DFT results

Zn2SiGeN4 (Pc, #7) by DFT-HSE06 (remark: doubtful: it includes the strain energy of another functional's geometry) → energy of mixing ΔE_mix (reference states: ZnSiN2 and ZnGeN2, both in space group Pna21) 2.159 meV atom⁻¹